Calculated properties

* layered hexagonal AlN, Ga substituting for Al, 1 in 16: GGA-PBE (remark: doubtful: it includes the strain energy of another functional's geometry) substitution energy 2.37 eV
* Cl2 I1 Li3 (space group I4/mmm, #139), (100) facet, 11.6 Å film: GGA-PBEsol ionization energy 5.12 eV